{"compound": "Bi₂Te₂Se", "space_group": "R3m", "system": "2D form, layer number N = 1", "method": "r2SCAN+D3(BJ)", "remark": "doubtful", "electron affinity [eV]": 4.68}
{"compound": "Ga₅Sb₄Bi", "space_group": "R3m", "system": "(112̄0) facet, t_film = 8.9 Å", "method": "GGA-PBE", "electron affinity [eV]": 4.02}